Calculated properties

[r2SCAN] amorphous In-Ga-Zn oxide (In:Ga:Zn = 3:1:1), O atom (bonded to 3 In and 1 Ga; 2.89 Å from the defect) at an O vacancy (charge 0; the missing O was bonded to 3 In; nearest metals In at 1.9 Å, In at 1.9 Å, In at 2.0 Å, Ga at 3.5 Å and In at 3.8 Å) (remark: not checked against measurements; a learned potential made the glass; with the core hole its sign may differ): O 1s BE shift (initial state only) vs. mean O BE of the defect-free film = 0.38 eV, initial-state ΔBE(O 1s) vs. the same atom without the defect = 0.14 eV
[PW6B95-D3(BJ)//ωB97X-D3(BJ)] gas-phase silylation WH2Cp2 + SiH4 → WH(SiH3)Cp2 + H2 (remark: not checked against measurements): enthalpy change of the reaction at 298 K = -26.9 kJ/mol
[r2SCAN ΔSCF on r2SCAN+rVV10 geometries] hydroxylated monoclinic ZrO2(-111), with 4.5 bridging OH per nm², O atom (in C5H7O2; bonded to C, and to Zr of the surface) of reacted acetylacetone (enol) (split into C5H7O2 (on Zr) and H (on O)), coverage 0.75 per nm² (remark: not checked against measurements; other products may be lower): O 1s core-electron binding energy (CEBE) shift referenced to O attached to C in an isolated Hacac molecule = -0.99 eV, initial-state part of the O 1s shift (relative to O bonded to C in gaseous Hacac) = 0.41 eV, final-state (screening) part of the O 1s shift (relative to O bonded to C in gaseous Hacac) = -1.40 eV
[RPBE//rev-vdW-DF2] Co(CH₃N(CH₂)CH₂CH₂N(CH₃)CH₃) adsorbed at the (111) face of CoSi₂ with Si termination (remark: the same calculation in rev-vdW-DF2 missed its lab check): E_f (vs. Co(s), CH₄(g), NH₃(g), H₂(g)) = 7.06 eV
[HSE06] interstitial O in amorphous In-Ga-Zn oxide (In:Ga:Zn = 2:1:3), at a site where it rests at charge 0 as a peroxide ion, with O bonded to Zn at 1.95 Å, Zn at 2.13 Å, In at 2.24 Å, and O bonded to Zn at 2.02 Å, Ga at 2.16 Å, Zn at 2.47 Å (remark: a learned potential made the glass; not checked against measurements, and a related check on crystals missed; the RPA puts such levels lower in energy; one site in one model; includes a lasting rearrangement of the glass): (0/2-) charge transition level below the CBM = 0.57 eV
[PBEsol] vacancy on an O site in an Ru(0001)/a-SiO₂/Ru(0001) stack enriched by 1.1 O atoms per square nanometre, interface #1, 2.0 Å from the electrode's outermost atomic layer, first shell of 1 Ru and 1 Si, 10.5×10¹³/cm² (remark: one site in one model; not checked against measurements): E^f at E_F of the metal electrode, vs. O₂ molecules = 3.42 eV, oxygen scavenging energy of this site, with the O ending as an interstitial in the electrode interior (negative = favorable) = 4.35 eV, energy to move O from this site to the nearer interface (negative if favorable) = 0.15 eV
[LAK on r2SCAN geometries] ZnO (space group P63mc) doped with 2.6×10²¹ cm⁻³ B (6.25% of the Zn sublattice), without spin-orbit coupling, periodic arrangement of neutral dopant atoms, undoped bulk r2SCAN cell dimensions (remark: not checked against measurements; the mass is rough, as the band is strongly mixed): v_doped/v_undoped (band velocity at the Fermi surface, supercell folding corrected) = 0.84
[r2SCAN-D4//ωB97X-D3(BJ)] gas-phase dissociation Ta(NtBu)Br → TaBr + NtBu (remark: not checked against measurements; includes a large, rough spin-orbit shift; a ground state's spin is unsure): bond dissociation energy at 0 K = 6.16 eV
[r2SCAN ΔSCF on r2SCAN+rVV10 geometries] bare Mo(110) slab, N atom (bonded to 3 C, and to Mo of the surface) of intact adsorbed NMe3, adsorbed at a surface density of 0.89 × 10¹⁴ per cm² (remark: its lab check passed, but had no case like this): BE(N 1s) relative to the Fermi edge with single-line experimental calibration = 400.38 eV
[r2SCAN] diamond cubic Si [Fd-3m], Pd on Si's site next to interstitial H, charge -1, C1 but nearly Cs symmetry, atom: the defect's H, with 1 Pd as neighbours (remark: the structure may be metastable in r2SCAN; the ground state's spin is unsure): on-site force constant along the stiffest axis (all other atoms fixed) = 12.5 eV/Å², on-site IFC (intermediate axis, other atoms fixed) = 0.53 eV/Å², on-site force constant along the softest direction (all other atoms fixed) = 0.25 eV/Å², E_ZP(H) − E_ZP(D) in the harmonic approximation = 44 meV
[PBEsol] Ti-doped Pbcn HfO₂ (12.5 cat.% Ti), no applied stress, one SQS realization with cell contents Hf₂₈Ti₄O₆₄ (remark: not checked against measurements): ΔE relative to the polar Pca2_1 phase = 25.1 meV per formula unit
[r2SCAN] amorphous phase of InGaZnO₄ (3 K/ps quench), O atom (bonded to 2 In and 1 Zn; 2.41 Å from the defect) at an O vacancy holding two H (charge +2; as one H on metal and a hydroxyl; the missing O was bonded to 2 In, 1 Ga and 1 Zn; nearest metals Ga at 1.9 Å, Zn at 2.1 Å, In at 2.3 Å, In at 2.5 Å and Zn at 3.3 Å) (remark: not checked against measurements; a learned potential made the glass; without the cell's charged background, about 0.2 eV higher per unit of positive charge; with the core hole its sign may differ): O 1s BE shift (initial state only) vs. mean O BE of the defect-free film = 0.62 eV, initial-state ΔBE(O 1s) vs. the same atom without the defect = 0.86 eV
[a collision-limit estimate on ωB97M-V//PBE0-D3(BJ)] the gas-phase reaction Cu(hfac)2(py) → Cu(hfac)2 + pyridine, hfac: hexafluoroacetylacetonato, py: pyridine (remark: not checked against measurements): upper limit of log10 k∞ (k∞ in s⁻¹) at 200 °C = 9.5, upper limit of log10 k∞ (k∞ in s⁻¹) at 300 °C = 11.0, upper limit of log10 k∞ (k∞ in s⁻¹) at 400 °C = 12.0
[CCSD(T)//ωB97X-D3(BJ)] gas-phase electron–SO(OH)₂ collision process yielding the SO₂(OH)⁺ fragment ion, a neutral H atom and 2 free electrons, parent molecule: sulfurous acid (remark: not checked against measurements): thermochemical threshold at 0 K = 13.24 eV
[rev-vdW-DF2//r2SCAN+rVV10] InF₃ bulk [R-3c], etch reaction InF3(s) + 2 Hhfac(g) → InF(hfac)2(g) + 2 HF(g) (remark: only r2SCAN+rVV10 has a lab check's verdict): net reaction energy per atom removed = 1.89 eV
[r2SCAN+rVV10] LiNb₀.₃₆₄Ta₀.₆₃₆O₃ (space group R3c), 180° domain boundary on (112̄0), the Y wall, one random arrangement of 220 sites: Li mean bond length (domain interior) = 2.139 angstrom, Nb mean bond length (domain interior) = 1.997 angstrom, Ta mean bond length (domain interior) = 1.992 angstrom, ⟨d(Li)⟩ at the DW = 2.155 angstrom, ⟨d(Nb)⟩ at the DW = 1.988 angstrom, ⟨d(Ta)⟩ at the DW = 1.984 angstrom
[r2SCAN] amorphous In-Zn-O with In:Zn = 1:2, O atom (bonded to 3 In; to 3 In and 1 Zn without the defect; 3.87 Å from the defect) at an O vacancy (charge +2; the missing O was bonded to 4 In; nearest metals In at 2.1 Å, In at 2.2 Å, In at 2.4 Å, In at 2.8 Å and Zn at 3.0 Å) (remark: such values missed their lab check; a learned potential made the glass; includes a lasting rearrangement of the glass): ¹⁷O quadrupolar coupling constant C_Q = 3.44 MHz, quadrupolar asymmetry = 0.60
[r2SCAN on r2SCAN+rVV10 geometries] H impurity replacing O at the 180° DW on (010) in the polar o-phase (Pca2_1) of HfO₂, no sign change of the tetragonal X_2⁻ mode, polar layers in register, net charge +1, defect at fractional position (0.25, 0.25, 0.25) of the nonpolar parent, O site with CN = 4, wall area 53 Å² per defect (remark: not checked against measurements; uncorrected for its images' field, which can attract the wall): E_bind (defect–wall, positive when attractive) = 0.461 eV, abs(ΔE) between the two domains = 0.000 eV
[transition-state theory on ωB97M-V//PBE0-D3(BJ) with Lindemann falloff] gas-phase reaction AlH2(EtCp) → AlH + cyclo[C(CH2CH3)CHCH2CHCH] (remark: this method missed its lab check on main-group rates; a bond opens before this saddle, over an unknown barrier): log k upper limit (base 10, k in s⁻¹) at 300 °C and 100 Pa N₂ = -6.3
[r2SCAN+rVV10] 3-atom Pd cluster on Ru(0001), with a full layer of H in fcc hollows, lowest-energy configuration found, surface reaction allowed (remark: this method missed its lab check; it reacts with the surface, and a lower structure may well be missing; this method wrongly makes the bulk metal magnetic): energy per atom above the bulk-metal reference = 0.50 eV
[RPBE] Mo substituting for Al at the Σ5 (210)[001] symmetric tilt grain boundary in L1_2-Al₃Sc, solute coverage of one atom per 1.12 nm² (remark: not checked against measurements): energy of the solute at its most stable segregation site minus that on a substitutional site in bulk Al₃Sc = -0.75 eV
[rev-vdW-DF2] cyclo[C(CH3)(SiCl2)CHCHCHCH] adsorbed on Si-terminated ZrSi2(021) (axes c < a < b): shortest Si(adsorbate)–Si(surface) bond length = 2.31 angstrom, minimum bond length from adsorbed-species chlorine to surface zirconium = 2.87 angstrom, minimum bond length from adsorbed-species carbon to surface silicon = 1.97 angstrom, minimum bond length from adsorbed-species carbon to surface zirconium = 2.84 angstrom, longest C–C bond in the adsorbed species = 1.56 angstrom, intramolecular C–Si bond length of the adsorbed species = 1.93 angstrom
[r2SCAN-D4//ωB97X-D3(BJ)] gas-phase dissociative electron attachment e⁻ + LaCl3(SMe2) → LaCl3⁻ + Me2S (remark: not checked against measurements): thermochemical threshold at 0 K = -0.43 eV
[a collision-limit estimate on CCSD(T)//PBE0-D3(BJ)] gas-phase reaction Mg(MeCp)2 → Mg(MeCp) + MeCp (remark: not checked against measurements): upper limit of log10 k∞ (k∞ in s⁻¹) at 200 °C = -16.7, upper limit of log10 k∞ (k∞ in s⁻¹) at 300 °C = -10.3, upper limit of log10 k∞ (k∞ in s⁻¹) at 400 °C = -5.8